Computed values

Compound & Symmetry & Case & Functional & Result \\
\hline
SnHf$_2$SiO$_8$ & I$\bar{4}$m2, No. 119 & - & B3LYP & computed lowest direct bandgap 5.622 eV \\
AlAgCu & Pmmm, No. 47 & - & DFT-PBEsol & average DOS within approximately ±0.2 eV of the Fermi level 0.349 states/eV per atom; ⟨v$_F$⟩ 9.178 10⁵ m/s \\
copper (Cu) & Fm$\bar{3}$m, No. 225 & - & PBE+D3(BJ) & average DOS within approximately ±0.2 eV of the Fermi level 0.296 states/eV per atom; ⟨v$_F$⟩ 10.93 10⁵ m/s \\
Pt5SSe6Te3 & P3m1 & +0.5% biaxial strain in the (0001) plane & optB88-vdW & average DOS within approximately ±0.4 eV of the Fermi level 0.348 states/eV per atom \\
Pd$_6$GeSi$_5$ & P4mm, No. 99 & - & SevenNet-l3i5 (machine-learned potential) & shear modulus (VRH average) 13.45 GPa; VRH-averaged elastic modulus E 39.02 GPa; Poisson's ratio (Hill) 0.451; polycrystalline longitudinal elastic wave velocity v$_l$ 4.364 km/s; transverse sound velocity v$_t$ of the polycrystalline aggregate 1.308 km/s; θ$_D$ from elastic constants 180.0 K \\
BiScSb$_2$S$_6$ & - & 2D sheet & DFT-PBEsol & hole effective mass (harmonic mean over directions) 0.815 m_0 \\
AlGa$_2$N$_3$ & P$\bar{3}$m1, No. 164 & at a pressure of 8 GPa & r2SCAN+rVV10 & cell volume per atom 9 Å3/atom \\
Co$_3$Rh & P$\bar{6}$m2, No. 187 & - & DFT-PBEsol & average DOS within approximately ±0.2 eV of the Fermi level 1.045 states/eV per atom; ⟨v$_F$⟩ 3.137 10⁵ m/s; spin polarisation near the Fermi level -39.92 %; largest single-site spin moment (m$_{max}$) 1.828 Bohr magnetons \\